Simulation summary

PBE+D3(BJ) gives Sn2S3Se (Pm) an average interlayer spacing of 5.856 angstrom.
PBE predicts that a (010)-oriented surface of brookite (TiO₂) (9.3 Å thick layer) has a mean distance to the closest neighbouring atom of 1.848 angstrom, a slab thickness d between the centres of the outermost atoms of 8.888 angstrom and a shortest interatomic distance of 1.790 angstrom.
optB86b-vdW gives boron substituting for carbon (BC) (next to 5 Hf and 1 Ti) in Hf₂TiC₃ (#139) (1/15 substitution) (remark: doubtful: it includes the strain energy of another functional's geometry) a substitution energy of 1.34 eV.
HSE06 gives Mg₃Cd₅S₈ (#6) a theoretical energy gap of 2.96 eV.
PBEsol+D3 gives Al₄AsP₃ (#215) a mean atomic volume of 21.1 Å³ per atom.
PBEsol gives a neutral tungsten-site vacancy (VW) in WAl₅ (#182) (calculated in a cell of 48 atoms) a DOS within ~0.4 eV of EF of 0.235 states/eV per atom.
r2SCAN gives Ag5PS4 (Cmc21) a conduction-band effective mass of 0.35 m_e.
PBE gives MoFePtNi (#99) a B0 of 216 GPa.
PET-OMAD-S (machine-learned potential) predicts that titanium substituting for tantalum (TiTa) in TaNbCr₄ (#216) (1/4 substitution) has a substitution energy of -0.04 eV.
PBE gives phosphorus substituting for silicon (PSi) in Ge₃Si (#12) (doped at 1 in 8, biaxially strained by +1% in the (11-20) plane) (remark: doubtful: it includes the strain energy of another functional's geometry) a substitution energy of 0.34 eV.
LDA gives a (110)-oriented surface of alpha-Ta (11.6 Å thick layer) a work function φ of 4.98 eV. In experiments on it, the work function is 4.8 eV (bcc, single crystal, (110) face, thermionic emission).
LDA predicts that a (10-10)-oriented surface of wurtzite AlP (16.7 Å thick layer) (remark: doubtful: it includes the strain energy of another functional's geometry) has a surface energy of 0.95 J m⁻².